First-principles data

With vdW-DF-cx, we obtain for Bi₂Hf₂N (space group I4/mmm) a magnetic moment per atom of 0.00 μ_B/atom.